rev-vdW-DF2 run on the reaction CH3C(C)CHC(C)CH3* + O* → CH3C(C)CHC(C)CH2* + OH* on Ru(0001) (remark: this method missed its lab check; the barrier may be too low, as DFT didn't follow the whole path) finished: energy barrier measured from the isolated adsorbed reactants = 1.68 eV
r2SCAN run on ZnInGaO₄ in R3m, Ti at the Ga position, ordered structure, +1 charge state finished: d(Ti–O) for the 3 closest O atoms = 1.87 Å, Ti–O stretching force constant for the 3 nearest O neighbors = 12.4 eV/Å², distance between Ti and its 4th closest O neighbour = 1.96 Å, Ti–O stretching force constant for the 4th nearest O atom = 5.2 eV/Å², distance between Ti and its 5th closest O neighbour = 1.98 Å, Ti–O stretching force constant for the 5th nearest O atom = 4.9 eV/Å²
HSE06 on r²SCAN+rVV10 geometries run on free-standing HfO₂ slab (parent phase: monoclinic P21/c, orientation: (010), cation layers: 6), surface peroxide formed by adding 1 O to each face of the 26 Å² cell (remark: this method missed its lab check; the k-mesh can miss a band edge) finished: depth of the bulk valence band maximum below the average of the two surface vacuum levels = 8.94 eV
r²SCAN with HSE06 band edges + a hydrogenic model with r²SCAN's band mass run on WO3 in P21/c, interstitial H (remark: a lower state may be missing; the host's gap is unsure) finished: transition level ε(0/+) measured from the VBM = 3.09 eV, transition level ε(0/+) measured down from the CBM = 0.01 eV
r²SCAN+rVV10 run on Ruddlesden-Popper form of Sr₂TiO₄, at zero stress (remark: not checked against measurements) finished: energy relative to 1 perovskite SrTiO3 + 1 rock-salt SrO = -187.3 meV per formula unit
ωB97M-V//ωB97X-D3(BJ) run on gas-phase dissociative electron attachment e⁻ + Ir(hfac)(CO) → Ir(CO) + hfac⁻, hfac: hexafluoroacetylacetonato (remark: not checked against measurements) finished: thermochemical onset at 0 K = -0.33 eV
PBE0-D3(BJ)/SMD//B3LYP-D4 run on aqueous oxidation of the Si-H bond of Si(SiH3)(NH2)(OH)-H (a cluster model of silicon with nitrogen) by H2O2, explicit solvation by 3 extra waters, 1 molar etchant, oxidation in more than one elementary step (remark: this method missed its lab check; the change with temperature is unreliable; probably overstates the barrier, as another protonated group would leave first) finished: log10 of the pseudo-first-order Eyring rate constant per bond in s⁻¹ at 80 °C and 1 mol/L etchant = 2.7
r2SCAN run on Ir (fcc) sigma-7 (321)[1̄11] symmetric tilt grain boundary with Cu solute, solute concentration at the boundary of 1 atom/0.83 nm² (remark: only its sign was checked against measurements) finished: change in Griffith work of interfacial separation per solute atom (Rice-Wang, negative if embrittling), solute at the energetically preferred site on either fracture surface = -1.05 eV, ΔW_sep (solute at its lowest-energy fracture-surface site) = -0.20 J m-2
transition-state theory on HSE06-D3(BJ)//r²SCAN+rVV10 run on amorphous SiO2 with 4.1 OH per nm², reaction O-H* + Hf(MeCp)2Me(OMe) → O-Hf(MeCp)2Me* + MeOH (Hf(MeCp)2Me(OMe) = methoxo(methyl)bis(methylcyclopentadienyl)hafnium) at a full inhibitor layer of butylphosphonic acid (bound by BuPO3H2 + OH* → PC4H10O3* + H2O; 3.4 per nm²), less one molecule per cell,, 1.45 nm² cell, gas at 10 Pa (remark: not checked against measurements; a spectator ligand has slipped on or left its metal; from a constrained structure, not a true saddle; one patch of a glass that a learned potential made; the slab has a lower form; with estimated vibrations) finished: lg(k/s⁻¹) for the reaction starting from the adsorbed state, 250 °C = -4.8
rev-vdW-DF2//r²SCAN+rVV10 run on CH₄ on hydroxylated α-Al₂O₃(0001) with 15.3 bridging OH per nm², undissociated, 0.73 molecules/nm² (remark: not checked against measurements) finished: E_slab+ads − E_slab − E_ads,free = -0.15 eV
transition-state theory on rev-vdW-DF2//r²SCAN+rVV10 run on bare W(110), MoCl5 adsorbed on a full inhibitor layer of 1,3-dimethylimidazol-2-ylidene (bound by IMe → C5H7N2* + ½ H2; 3.4 per nm²), 1.48 nm² cell (remark: not checked against measurements; with estimated vibrations) finished: Arrhenius activation energy for molecular desorption (400 °C) = 2.46 eV, base-10 logarithm of the rate constant for desorption of the intact molecule in s⁻¹ at 250 °C = -5.1, base-10 logarithm of the rate constant for desorption of the intact molecule in s⁻¹ at 400 °C = 0.2, base-10 logarithm of the rate constant for desorption of the intact molecule in s⁻¹ at 550 °C = 3.6
PBE0-D3(BJ) run on gas-phase reaction Mg(acac)2(PMe3) → Mg(acac)2 + PMe3, acac: acetylacetonato (remark: not checked against measurements) finished: bond dissociation enthalpy (BDE) at 298 K = 41.4 kJ mol⁻¹, ΔS of reaction at T = 298 K and p = 1 bar = 138 J/(mol K)
LDA run on rutile TiO₂ with 1 Ti replaced by Al and 1 O by F in a supercell of 8 formula units, (110)-oriented film constrained to the IrO₂ lattice, most stable arrangement tested, Cm phase, ideal rutile frame with a ≤ b, single-domain state at fixed strain and 0 K (remark: the same calculation in r2SCAN+rVV10 missed its lab check; the cell is polar, so this may be a frozen ferroelectric's response; undoped rutile TiO2 comes out much too soft) finished: Tr(ε_static)/3 = 64.9, static out-of-plane permittivity = 83.8, static dielectric constant along a = 73.1, total (electronic + ionic) dielectric constant along b = 73.1, static dielectric constant along c = 48.7
HSE06-D3(BJ)//r²SCAN+rVV10 run on Si(001)-(2×1):Cl, reaction PH3(g) + Cl* → PH2* + HCl(g) (exchange with a surface group; the two bonds swap partners) at a surface Ge atom next to Ge, surface cell area 2.36 nm² (remark: not checked against measurements; includes a rearrangement after desorption) finished: desorption energy of the gaseous product = -0.26 eV
r²SCAN+rVV10 run on a 3-atom W cluster on TiN(111), with a full layer of NH in the places of the next N, lowest form found, unreacted with the surface (remark: this method missed its lab check; rests on an intact structure that is metastable against reacting with the surface; an idealized termination) finished: per-atom dissociation energy of the supported cluster into isolated adatoms = 0.71 eV, detachment energy of one atom to an isolated adatom = 1.31 eV, per-atom energy with the bulk metal as zero = 3.53 eV, energy released per atom on forming the adsorbed cluster from free gas-phase atoms (positive if exothermic) = 4.82 eV
PBEsol run on CoAl in Pm-3m, free-standing 1 nm thick (110) film, 5 atomic layers, 300 K, current along [001] (remark: not checked against measurements) finished: Sharvin conductance per unit width with E_F shifted by -0.2 eV = 11.5 G₀/nm, Sharvin conductance per unit width with E_F shifted by -0.1 eV = 11.9 G₀/nm, Sharvin conductance per unit width with E_F shifted by +0.1 eV = 9.45 G₀/nm, Sharvin conductance per unit width with E_F shifted by +0.2 eV = 9.24 G₀/nm